At the r2SCAN meta-GGA level, CeCsF6Na (#163) shows an energy separation to the next conduction band of 0.00 eV, an effective hole mass of 21 m_e, an effective hole mass for density of states calculations of 16 m_e, a N_V (300 K) of 1.6e+21 cm^-3 and a valence-band separation E_v1 − E_v2 of 0.00 eV. According to r2SCAN meta-GGA, HoK2NpO6 (#225) has an energy separation to the next conduction band of 0.80 eV, an effective hole mass of 2.5 m_e, an effective hole mass for density of states calculations of 24 m_e, a N_V (300 K) of 2.9e+21 cm^-3 and a valence-band separation E_v1 − E_v2 of 0.00 eV. According to r2SCAN meta-GGA, Li2NpO6Sc (#146) has an energy separation to the next conduction band of 0.78 eV, an effective hole mass of 2.5 m_e, an effective hole mass for density of states calculations of 8.4 m_e, a N_V (300 K) of 6.1e+20 cm^-3 and a valence-band separation E_v1 − E_v2 of 0.22 eV. At the r2SCAN meta-GGA level, BaCeGeO5 (#15) shows an energy separation to the next conduction band of 0.00 eV, an effective hole mass of 2.2 m_e, an effective hole mass for density of states calculations of 7.3 m_e, a N_V (300 K) of 5e+20 cm^-3 and a valence-band separation E_v1 − E_v2 of 0.20 eV. According to r2SCAN meta-GGA, Ba2CaUO6 (C2/m) has an energy separation to the next conduction band of 0.75 eV, an effective hole mass of 2.9 m_e, an effective hole mass for density of states calculations of 7.1 m_e, a N_V (300 K) of 4.8e+20 cm^-3 and a valence-band separation E_v1 − E_v2 of 0.01 eV. According to r2SCAN meta-GGA, F8Fr3Pa (#139) has an energy separation to the next conduction band of 0.00 eV, an effective hole mass of 25 m_e, an effective hole mass for density of states calculations of 23 m_e, a N_V (300 K) of 2.8e+21 cm^-3 and a valence-band separation E_v1 − E_v2 of 0.00 eV. At the r2SCAN meta-GGA level, tysonite lanthanum fluoride (#165) shows an energy separation to the next conduction band of 0.00 eV, an effective hole mass of 2.5 m_e, an effective hole mass for density of states calculations of 3.3 m_e, a N_V (300 K) of 1.5e+20 cm^-3 and a valence-band separation E_v1 − E_v2 of 0.02 eV. According to r2SCAN+rVV10, UO2(OH)2 (Pbca) has an energy separation to the next conduction band of 0.00 eV, an effective hole mass of 5.9 m_e, an in-plane hole effective mass m*_h,∥ of 4.8 m_e, an effective hole mass for density of states calculations of 12 m_e, a N_V (300 K) of 1e+21 cm^-3 and a valence-band separation E_v1 − E_v2 of 0.00 eV.